formula & symmetry & functional & Drude plasma energy ħΩ_p [eV] & Fermi velocity v_F (rms) [×10⁵ m/s] & ρ_0 × λ [×10⁻¹⁶ Ω m²] & smallest intraband plasma frequency [eV] & maximum Drude plasma frequency [eV] & ρλ product along the best axis [×10⁻¹⁶ Ω m²] \\
\hline
Zr5Si2Te & #140 & DFT-r2SCAN & 2.61 & 2.77 & 21.9 & 2.60 & 2.62 & 20.6 \\